Simulation summary

r²SCAN+rVV10 predicts that WFeBi2 (space group No. 143) has a calculated energy band gap of 0.00 eV.
r2SCAN gives Cs3SI (space group No. 129) a calculated energy band gap of 2.13 eV.
HSE06 predicts that CdZn4Te5 (space group No. 119) has a calculated energy band gap of 2.01 eV.
r²SCAN+rVV10 predicts that BaZnSi3 (space group Pnma) has a calculated energy band gap of 0.00 eV.
r²SCAN+U gives Mo2O5 (space group No. 66) a calculated energy band gap of 1.42 eV.
DD-r²SCANH with spin-orbit coupling predicts that Y2O3 (space group No. 70) has a calculated energy band gap of 6.79 eV. When Y2O3 (Ia-3) is measured, the band gap is 5.6 eV (approximate value).
HSE06 predicts that Mg10MnBi6Te2 (space group No. 156) has a calculated energy band gap of 0.00 eV.
GW (G0W0@r²SCAN) predicts that YbBeCl4 (space group No. 52) (start: r²SCAN) has a calculated energy band gap of 3.17 eV.
r2SCAN gives CuHfO3 (space group No. 4) a calculated energy band gap of 0.55 eV.
r2SCAN predicts that ScHfPt6 (space group No. 166) has a calculated energy band gap of 0.00 eV.
HSE06 gives Y2(BF4)F5 (space group P21/m) a calculated energy band gap of 9.66 eV.
r2SCAN gives BaFe2S4 (space group No. 97) a calculated energy band gap of 1.23 eV.